α-GeS was studied in PET-MAD-S 1.6 (machine-learned potential) (remark: doubtful: it includes the strain energy of another functional's geometry), where its relative energy (rocksalt phase = 0) equals -89.10 meV per atom.

Within AM05, B1 AgCl (P21/m symmetry prior to optimization) (remark: doubtful: it includes the strain energy of another functional's geometry) is found to have a relative energy (rocksalt phase = 0) of 0.03 meV per atom.

Within PET-OMAD-S (machine-learned potential), CsCl-type LiCl is found to have a relative energy (rocksalt phase = 0) of 275.1 meV per atom.

Within revPBE, HfN (P-6m2) (remark: doubtful: it includes the strain energy of another functional's geometry) is found to have a relative energy (rocksalt phase = 0) of 376.3 meV per atom.